Task: estimate the transition-state theory on ωB97M-V//r²SCAN+rVV10 result for the reaction [C4H9S]* + Hf(NMe2)4 → NMe2* + [C4H9S]Hf(NMe2)3 (Hf(NMe2)4 = tetrakis(dimethylamido)hafnium) at a full inhibitor layer of butanethiol (bound by BuSH + NH2* → C4H9S* + NH3; 3.4 per nm²) on Si(100)(2×1) saturated with one NH2/H pair per dimer (all NH2 on one side of the row) (at a gas pressure of 10 Pa, in a 1.18 nm² simulation cell) (remark: not checked against measurements; with estimated vibrations).
Answer: Arrhenius activation energy of the reaction from the adsorbed state (250 °C) 2.06 eV, log10 of the rate constant of the reaction from the adsorbed state in s⁻¹ (250 °C) -10.0, log10 of the reverse rate constant in s⁻¹ (250 °C) -10.1, log10 of the rate constant of desorption of the gaseous product in s⁻¹ (250 °C) 12.0 and log10 of the reaction probability per collision (250 °C) -23.0

Q: What does transition-state theory on rev-vdW-DF2//r²SCAN+rVV10 give for the reaction HfCp2Cl2 → Hf(C5H5)2Cl* + Cl* (HfCp2Cl2 = dichlorobis(cyclopentadienyl)hafnium) at a full inhibitor layer of butanethiol (bound by BuSH → C4H9S* + ½ H2; 6.1 per nm²), less one molecule per cell, on bare W(110) (1.48 nm² cell, gas at 10 Pa) (remark: not checked against measurements; a product has no bond to the surface, and might desorb; from a constrained structure, not a true saddle; its electronic state is in doubt; the product can fall back, so it assumes a further step that takes 1 s; the reference layer relaxed to a lower form; with estimated vibrations)?
A: The log10 of the net rate per site in s⁻¹, ignoring competing reactions (150 °C) is -22.6, the log10 of the net rate per site in s⁻¹, ignoring competing reactions (250 °C) is -21.2 and the log10 of the net rate per site in s⁻¹, ignoring competing reactions (350 °C) is -20.1.

Q: What does transition-state theory on r²SCAN+rVV10 give for the reaction CH3S* + H2 → MeSH + H* at a full inhibitor layer of methanethiol (bound by MeSH → CH3S* + ½ H2; 6.3 per nm²) on clean Ru(0001) (at a gas pressure of 10 Pa, in a 1.57 nm² simulation cell) (remark: this method missed its lab check on layers' densities and losses)?
A: The log10 of the rate constant of desorption of the gaseous product in s⁻¹ (250 °C) is 7.4 and the log10 of the reaction probability per collision (250 °C) is -11.2.

Q: What does transition-state theory on ωB97M-V//r²SCAN+rVV10 give for the reaction [C9H17N2]* + Ru(tmm)(CO)3 → [C9H17N2]Ru(tmm)(CO)2* + CO (Ru(tmm)(CO)3 = tricarbonyl(trimethylenemethane)ruthenium) at a full inhibitor layer of 1,3-diisopropylimidazol-2-ylidene (bound by IiPr + H* → C9H17N2*; 0.7 per nm²) on methylated a-SiO2 representing SiOCH, with surface densities of 2.8 nm⁻² for Si-CH3 and 1.4 nm⁻² for OH (at a gas pressure of 10 Pa, in a 1.45 nm² simulation cell) (remark: not checked against measurements; a higher saddle may lie on the way; a product has no bond to the surface, and might desorb; an upper limit; assumes that the by-product leaves freely; from a constrained structure, not a true saddle; one patch of a glass that a learned potential made; the final products' energy is unknown; the slab may have a lower form; with estimated vibrations)?
A: The log10 of the net rate per site in s⁻¹, ignoring competing reactions (150 °C) is -23.8, the log10 of the net rate per site in s⁻¹, ignoring competing reactions (250 °C) is -19.4 and the log10 of the net rate per site in s⁻¹, ignoring competing reactions (350 °C) is -16.3.

Task: estimate the rev-vdW-DF2//r²SCAN+rVV10 result for the reaction Ru(PhEt)(Et-chd) → C16H21Ru* + H* (by C-H scission, and then H2O leaves to the gas, taking the surface's OH with it; Ru(PhEt)(Et-chd) = (1-ethyl-1,4-cyclohexadiene)(ethylbenzene)ruthenium) on native cobalt oxide, modelled as wurtzite CoO(0001) with 5.7 bridging OH/nm² (1.40 nm² periodic slab model) (remark: not checked against measurements; this method nearly closes the oxide's gap).
Answer: reaction energy (from the separated reactants to the adsorbed products) -0.24 eV, reaction energy (from the separated reactants to the separated products) 0.62 eV and desorption energy of the gaseous product 0.87 eV

Q: What does ωB97M-V//r²SCAN+rVV10 give for the reaction [C6H5O]* + HfCl4 → Cl* + [C6H5O]HfCl3 at a full inhibitor layer of phenol (bound by phenol → C6H5O* + H*; 1.7 per nm²) on amorphous Si3N4 with 4.3×10¹⁴ cm⁻² NH2 and 4.3×10¹⁴ cm⁻² NH (1.16 nm² periodic slab model) (remark: not checked against measurements; its edge-sharing tetrahedra may be unusually reactive; one patch of a glass that a learned potential made; the slab has a lower form)?
A: The transition-state energy (relative to the separated reactants) is -0.02 eV, the activation barrier (from the adsorbed state) is 2.08 eV, the reaction energy (from the separated reactants to the adsorbed products) is -0.76 eV and the reaction energy (from the separated reactants to the separated products) is 0.51 eV.

Q: What does transition-state theory on optB88-vdW//r²SCAN+rVV10 give for Mo(CO)6 adsorbed on a full inhibitor layer of thiophene (bound by thiophene → C4H3S* + ½ H2; 3.9 per nm²), less one molecule per cell, on clean TiN(100) (at a gas pressure of 10 Pa, in a 1.78 nm² simulation cell) (remark: not checked against measurements; with estimated vibrations)?
A: The log10 of the equilibrium fractional coverage by the intact molecule, ignoring reactions (250 °C) is -3.8.

Task: estimate the optB88-vdW//r²SCAN+rVV10 result for the reaction Hf(MeCp)2Me(OMe) → Hf(MeCp)2(OMe)* + Me* (Hf(MeCp)2Me(OMe) = methoxo(methyl)bis(methylcyclopentadienyl)hafnium) on clean Pt(111) (1.07 nm² periodic slab model) (remark: not checked against measurements; its electronic state is in doubt).
Answer: reaction energy (from the separated reactants to the adsorbed products, with the surface annealed) -3.34 eV

Task: estimate the optB88-vdW//r²SCAN+rVV10 result for the reaction Ru(EtCp)2 → Ru(EtCp)* + EtCp* (Ru(EtCp)2 = bis(ethylcyclopentadienyl)ruthenium) at a full inhibitor layer of (dimethylamino)trimethylsilane (bound by SiMe3(NMe2) → SiC5H14N* + ½ H2; 1.9 per nm²), less one molecule per cell, on clean Ir(111) (1.59 nm² periodic slab model) (remark: not checked against measurements; from a constrained structure, not a true saddle).
Answer: transition-state energy (relative to the separated reactants) -0.80 eV, activation barrier (from the adsorbed state) 0.64 eV and shift of the transition-state energy by the inhibitor (inhibited less uninhibited surface, each at its best site) 1.14 eV

Task: estimate the HSE06-D3(BJ)//r²SCAN+rVV10 result for the reaction Ru(acac)2(CO)* + H2 → RuH(acac)(CO)* + Hacac on amorphous TiO2 with 4.1 OH per nm², carrying the product of Ru(acac)2(CO)2 → Ru(acac)2(CO)* + CO (1.46 nm² periodic slab model) (remark: not checked against measurements; one patch of a glass that a learned potential made).
Answer: activation barrier (from the adsorbed state) 0.86 eV, transition-state energy (relative to the separated reactants) 0.76 eV, reaction energy (from the separated reactants to the adsorbed products) 0.72 eV, reaction energy (from the separated reactants to the separated products) 1.20 eV and desorption energy of the gaseous product 0.47 eV

Q: What does rev-vdW-DF2//r²SCAN+rVV10 give for the reaction Ru(EtCp)2 → C14H17Ru* + H* (by C-H scission; Ru(EtCp)2 = bis(ethylcyclopentadienyl)ruthenium) at a full inhibitor layer of pyridine (bound by pyridine → C5H4N* + H*; 2.0 per nm²) on amorphous MoO3 slab with a surface OH density of 4.1 per nm², modeling the native oxide on molybdenum (1.46 nm² periodic slab model) (remark: not checked against measurements; a structure isn't fully relaxed; its electronic state is in doubt; one patch of a glass that a learned potential made)?
A: The reaction energy (from the separated reactants to the adsorbed products) is 1.45 eV.

Q: What does transition-state theory on r²SCAN+rVV10 give for H2 adsorbed on a full inhibitor layer of trimethoxy(phenyl)silane (bound by SiPh(OMe)3 → SiC9H13O3* + ½ H2; 1.3 per nm²) on clean Mo(110) (at a gas pressure of 10 Pa, in a 1.54 nm² simulation cell) (remark: this method missed its lab check on layers' densities and losses)?
A: The log10 of the equilibrium fractional coverage by the intact molecule, ignoring reactions (250 °C) is -6.3.

Q: What does r²SCAN+rVV10 give for the reaction RuO4 → RuO3* + O* on clean Rh(111) (0.99 nm² periodic slab model) (remark: this method missed its lab check on barriers; a bond of the adsorbed molecule is much longer than in the gas; a higher saddle may lie on the way; a lower path may exist; r2SCAN+rVV10's magnetism here may be an artefact)?
A: The activation barrier (from the adsorbed state) is 0.06 eV.

Task: estimate the transition-state theory on rev-vdW-DF2//r²SCAN+rVV10 result for the reaction aniline → NHPh* + H* (by N-H scission, on the surface's metal atoms) on bare cubic-phase TaN(100) with a distortion (at a gas pressure of 10 Pa, in a 1.54 nm² simulation cell) (remark: this method missed its lab check on sticking probabilities; a structure isn't fully relaxed; assumes that the H is carried off; its electronic state is in doubt; the ideal slab's distortion is peculiar to this cell; with estimated vibrations).
Answer: log10 of the net rate per site in s⁻¹, ignoring competing reactions (150 °C) -2.2, log10 of the net rate per site in s⁻¹, ignoring competing reactions (250 °C) 1.0, log10 of the net rate per site in s⁻¹, ignoring competing reactions (350 °C) 3.1 and log10 of the net rate per site in s⁻¹, ignoring competing reactions (450 °C) 4.0

Task: estimate the transition-state theory on rev-vdW-DF2//r²SCAN+rVV10 result for the reaction CoCp(CO)2 → Co(C5H5)(CO)* + CO* (CoCp(CO)2 = dicarbonyl(cyclopentadienyl)cobalt) at a full inhibitor layer of butanethiol (bound by BuSH → C4H9S* + ½ H2; 6.1 per nm²) on clean Cu(111) (at a gas pressure of 10 Pa, in a 1.48 nm² simulation cell) (remark: not checked against measurements; from a constrained structure, not a true saddle; the final products' energy is unknown; the inhibitors move aside, over an unknown barrier; the top may be a constrained point on the way into the layer; with estimated vibrations).
Answer: log10 of the net rate per site in s⁻¹, ignoring competing reactions (150 °C) -63.3, log10 of the net rate per site in s⁻¹, ignoring competing reactions (250 °C) -51.3 and log10 of the net rate per site in s⁻¹, ignoring competing reactions (350 °C) -43.2

Task: estimate the rev-vdW-DF2//r²SCAN+rVV10 result for the reaction Ge-H* + SiCl4 → Ge-SiCl3* + HCl on Si0.5Ge0.5(100)-(2×1) with the dangling bond of each dimer atom saturated by one H (1.22 nm² periodic slab model) (remark: not checked against measurements; one random arrangement of the alloy; other bonds change too).
Answer: reaction energy (from the separated reactants to the adsorbed products) 0.06 eV, reaction energy (from the separated reactants to the separated products) 0.21 eV and desorption energy of the gaseous product 0.15 eV